According to rev-vdW-DF2, an ordered monolayer of the thiol C12H26S (R-SH → RS* + ½ H2, R = dodecyl) on unmodified nickel (111) (packing density 4.81 molecules/nm², 1 per supercell) (remark: not checked against measurements; uncertain by about 0.2 μB) has a change in the ferromagnetic slab's spin moment on coating of -0.4 μB per molecule.